DFT (r2SCAN) run on Sr2CaCu2 [P4/mbm], neutral Ca vacancy, supercell size: 30 atoms finished: DOS within ~0.4 eV of EF = 0.627 states/eV per atom
DFT (LDA) run on β-ditantalum nitride, Li substituting for Ta, 1-in-18 replacement finished: DOS within ~0.4 eV of EF = 0.330 states/eV per atom
r2SCAN+rVV10 run on ordered WVS2.5Se1.5 [P3m1], P substituting for S (site 1 of 5), with 20% phosphorus finished: DOS within ~0.4 eV of EF = 0.257 states/eV per atom, spin polarisation in the vicinity of the Fermi level = 7.44 %, net μ_spin per cell = 1.195 Bohr magnetons, highest spin magnetic moment among all atomic sites = 1.039 Bohr magnetons
DFT-PBEsol run on La2Ir3CuAl4 [C222], neutral Cu-on-La antisite, supercell size: 30 atoms finished: DOS within ~0.4 eV of EF = 0.594 states/eV per atom
hybrid DFT (HSE06) run on AlB2-type vanadium diboride [P6/mmm], W substituting for vanadium, 1-in-8 replacement finished: DOS within ~0.4 eV of EF = 0.273 states/eV per atom
HSEsol run on L12-ordered CrPt3, Ga substituting for Cr, 1-in-8 replacement (remark: doubtful: the cells may be in different spin or electronic states, so their differences needn't come from the stated change) finished: DOS within ~0.4 eV of EF = 0.735 states/eV per atom, spin polarisation in the vicinity of the Fermi level = 32.94 %, net μ_spin per cell = 22.15 Bohr magnetons
MS2 run on YCu4Al2 [I4/mmm] finished: DOS within ~0.4 eV of EF = 0.358 states/eV per atom
SOGGA run on Sr2Ag3InBi4 [C222] finished: DOS within ~0.4 eV of EF = 0.309 states/eV per atom
DFT (LDA) run on Sc8C3Se3O [R-3m], B substituting for C, 1-in-6 replacement finished: DOS within ~0.4 eV of EF = 0.415 states/eV per atom
optB88-vdW run on Sn2Pb3Se5S [C2/m] finished: DOS within ~0.4 eV of EF = 0.303 states/eV per atom
PBEsol+U run on Nb2VO6 [P42/mnm], neutral Nb vacancy, 36-atom cell (remark: not the ground state) finished: DOS within ~0.4 eV of EF = 0.249 states/eV per atom, spin polarisation in the vicinity of the Fermi level = 94.11 %, net μ_spin per cell = 6.999 Bohr magnetons, highest spin magnetic moment among all atomic sites = 1.990 Bohr magnetons
MS-PBEl run on Mg2Pd5Ag5 [C2/m] finished: DOS within ~0.4 eV of EF = 0.350 states/eV per atom